Computed values

We ran DFT (r2SCAN) on tetragonal Ac1 Nb1 O4 (space group I4₁/a) and found that its bulk elastic modulus is 110 GPa.
When hexagonal As1 Fe1 Nb1 (space group P6̄2m) is calculated with DFT-PBE, the bulk elastic modulus is 184 GPa.
When Sr3Zn2O4I2 (space group I4/mmm) is calculated with r2SCAN+rVV10, the bulk elastic modulus is 46 GPa.
We ran DFT (r2SCAN) on hexagonal Rh1 Sb1 Tb1 (space group P6₃mc) and found that its bulk elastic modulus is 110 GPa.
We ran DFT (r2SCAN) on tetragonal B1 Nd1 Re2 Si2 (space group P4/mmm) and found that its bulk elastic modulus is 187 GPa.
We ran DFT (r2SCAN) on rhombohedral La2 Rh7 (space group R3̄m) and found that its bulk elastic modulus is 165 GPa.
When hexagonal Hf1 Mo2 (space group P6₃/mmc) is calculated with DFT (r2SCAN), the bulk elastic modulus is 204 GPa.
We ran DFT (r2SCAN) on orthorhombic Li4 Sb4 Sr3 (space group Immm) and found that its bulk elastic modulus is 36 GPa.
We ran DFT (r2SCAN) on trigonal C2 Ir2 Sc1 (space group P3̄m1) and found that its bulk elastic modulus is 235 GPa.
We ran DFT (r2SCAN) on monoclinic rubidium tantalate (space group C2/m) and found that its bulk elastic modulus is 77 GPa.
When cubic F6 Gd1 K2 Na1 (space group Fm3̄m) is calculated with DFT (r2SCAN), the bulk elastic modulus is 37 GPa.
When monoclinic Au2 Hf1 Ni3 (space group Cc) (ISPIN = 1) is calculated with DFT (r2SCAN), the bulk elastic modulus is 196 GPa.
We ran DFT (r2SCAN) on Ag2ZrIn (space group Fm-3m) and found that its bulk elastic modulus is 115 GPa.
When jadeite-type NaAlGe₂O₆ is calculated with DFT (r2SCAN), the bulk elastic modulus is 110 GPa.
When monoclinic C1 Cl1 La1 N2 (space group P2₁/m) is calculated with r2SCAN+rVV10, the bulk elastic modulus is 86 GPa.
We ran DFT-PBE on Tm2Au5 (space group C2/m) and found that its bulk elastic modulus is 106 GPa.